DFT results

1. YAlSc8N10 (Cmmm, #65): revPBE (remark: doubtful: it includes the strain energy of another functional's geometry) energy of mixing from YSc4N5 and AlSc4N5 in the I4/mmm structure 23.48 meV/atom